According to vdW-DF3-opt1, GaSc$_3$ (Pm$\bar{3}$m) (remark: doubtful: it includes the strain energy of another functional's geometry) has a formation energy of -0.34 eV per atom.
According to DFT (LDA), the (11$\bar{2}$0) facet of GaBaGeH (P3m1) (8.6 Å slab) has an electron affinity of 3.04 eV.
According to r2SCAN+SOC, the (001) surface of CoNi2Se4 (C2/m) (10.6 Å film) has a calculated band gap of 0.00 eV.
According to DFT-PBEsol, the (0001) surface of Fe2Al (P-3m1) (12.7 Å film) has a net magnetic moment of 1.39 μB per atom.
At the DFT-PBEsol level, the (1 0 0) facet of Sn$_2$Ag$_2$Ba (I4/mmm) (4.8 Å slab) shows a surface energy of 0.76 J/m².
At the vdW-DF-cx level, the (010) surface of Bi3SbTe2 (C2/c) (13.9 Å film) shows a density of states within about 0.2 eV of the Fermi level of 0.491 states/eV per atom.
At the HSE06+D3(BJ) level, a neutral Zn-on-Sn antisite (site 3 of 3) in CdSn3Zn2O6 (Cm) (24-atom cell) shows a calculated widest gap near the Fermi level of 1.765 eV and a calculated gap between filled and empty levels of 1.765 eV.
According to DFT-PBEsol, the (10$\bar{1}$1) facet of Mn$_7$Nb$_6$ (R$\bar{3}$m) (4.1 Å slab) has a surface energy of 3.17 J/m².
According to AM05, the (11$\bar{2}$0) facet of PtNiO$_3$ (R$\bar{3}$) (5.1 Å slab) (remark: not the ground state) has a largest spin moment on one atom of 0.850 μB.
At the DFT (LDA) level, In$_2$IrBa (Cmcm) shows a density of states within about 0.2 eV of the Fermi level of 0.524 states/eV per atom.
At the HISS level, the (110) surface of CeAgCd2 (Fm-3m) (5.0 Å film) shows a calculated band gap of 0.00 eV.
At the DFT-PBEsol level, Se substituting for Bi in IrAgBi2O8 (P2/m) (1 in 4) shows a density of states within about 0.4 eV of the Fermi level of 0.480 states/eV per atom.
According to v2-sregTM, the (11-20) surface of PdNiCu2 (R-3m) (7.8 Å film) has a work function of 4.64 eV.
At the DFT-PBEsol level, Hg$_3$BeTe$_2$S$_2$ (Amm2) shows a volume of 26.5 Å³ per atom.
At the HISS level, a Ge$_{Si}$ center (site 3 of 3) in Ir$_3$MnLa$_2$Si$_4$ (C222) (sublattice concentration 1/12) shows a density of states within about 0.4 eV of the Fermi level of 0.423 states/eV per atom, a spin polarisation near the Fermi level of 3.02 %, a net spin moment of the cell of 11.5 μB and a largest spin moment on one atom of 4.049 μB.
According to DFT (r2SCAN), Hf3Sc3Mn2Ru4 (I4/mmm) (remark: doubtful: it includes the strain energy of another functional's geometry) has a formation energy of -0.52 eV per atom.